DFT results

r2SCAN+rVV10 predicts that antimony-121 Mössbauer spectra of orthorhombic Al2 Sb2 Y5 in Cmce, No. 64 has a Sb isomer shift relative to InSb of 1.50 mm/s, a quadrupolar coupling constant at the Sb nucleus of -0.72 mm/s, an antimony electric field gradient (V_zz) of 1.65 ×10²¹ V/m² and a (V_xx − V_yy)/V_zz at the Sb site of 0.29.
r2SCAN+U predicts that cubic F12 K4 Mg3 Mn1 in Im-3m, No. 229 has a volume magnetization μ_0M of 0.22 T.
DFT (r2SCAN) predicts that tetragonal Al1 B2 Fe5 Ti2 in P4/mbm, No. 127 has a formation energy of -0.32 eV/atom.
DFT (r2SCAN) predicts that orthorhombic B1 Nb1 Ru1 in Pmma, No. 51 has a bare intraband plasma frequency ħω_p of 3.29 eV, a smallest eigenvalue of the unscreened plasma frequency tensor of 1.97 eV, an absorptance averaged over the solar spectrum in the opaque limit of 43 %, a T_lum (film thickness 10 nm) of 13 % and an absorptive part ε_2 of the interband dielectric function averaged from 800 to 2500 nm of 28.
DFT (r2SCAN) gives hexagonal In2 Mg4 Ni1 Pt1 in P-6m2, No. 187 (remark: metallic, and in good metals electrons carry most of the heat) a Pugh's ratio B/G of 2.38, a longitudinal sound velocity v_L of 4.44 km s⁻¹, a transverse sound velocity of 2.30 km s⁻¹, a mean sound velocity v_m of 2.58 km s⁻¹, a Debye temperature of 288 K and a minimal lattice thermal conductivity (k_min) of 0.71 W/(m·K).
DFT (r2SCAN) gives orthorhombic Al1 B14 Ca1 in Imma, No. 74 a bare intraband plasma frequency ħω_p of 2.62 eV, a smallest eigenvalue of the unscreened plasma frequency tensor of 2.12 eV, a first (lowest) plasmon energy of 0.92 eV, a width of the transparent region above the plasmon frequency of 0.00 eV, an absorptance averaged over the solar spectrum in the opaque limit of 70 % and a T_lum (film thickness 10 nm) of 74 %.
DFT (r2SCAN) gives Na2Hg(HF2)F4 in Pnnm an opposite-spin valence band edge below the VBM of 0.90 eV and a spin splitting between the conduction band edges of 3.24 eV.
r2SCAN+rVV10 gives monoclinic Bi2 In1 in P2₁/m, No. 11 a bandwidth of hyperbolic dispersion of 0.00 eV and an absorptive part ε_2 of the interband dielectric function averaged from 800 to 2500 nm of 47.